Calculated properties

Calculations on lone platinum adatom on suspended monolayer graphene with a subnanometre one-ring pore (six C atoms removed) whose 6 edge atoms are each capped by one fluorine atom with r2SCAN+rVV10 (remark: this method missed its lab check) yield an energy at the penetration transition state, referenced to the free atom of -0.12 eV, an energy at the through-sheet saddle point with respect to bulk platinum of 5.99 eV and a transition-state energy for passing through the sheet, relative to an adatom on the pristine sheet of 1.63 eV.
Calculations on Ni single atom on defective free-standing 1H-WSe<sub>2</sub> monolayer with one missing W atom with HSE06+rVV10 on r2SCAN+rVV10 geometries (remark: the same calculation in r2SCAN+rVV10 missed its lab check; the saddle is unconfirmed) yield an energy at the penetration transition state, referenced to the free atom of -6.13 eV and a transition-state energy for passing through the sheet, relative to an adatom on the pristine sheet of -4.34 eV.
Calculations on lone iridium adatom on suspended monolayer graphene with a subnanometre one-ring pore (six C atoms removed) whose 6 edge atoms are each capped by one fluorine atom with HSE06+rVV10 on r2SCAN+rVV10 geometries (remark: the same calculation in r2SCAN+rVV10 missed its lab check; the highest hop lies on one face, not in the crossing) yield an energy at the penetration transition state, referenced to the free atom of 0.08 eV and a transition-state energy for passing through the sheet, relative to an adatom on the pristine sheet of 1.26 eV.
Calculations on one Ti atom on free-standing monolayer 1T-PtS2 with two S vacancies, one in each face and as close as they can be with r2SCAN+rVV10 (remark: this method missed its lab check; may not be converged; the empty opening is metastable) yield an energy at the penetration transition state, referenced to the free atom of -5.81 eV and an energy at the through-sheet saddle point with respect to bulk titanium of -0.94 eV.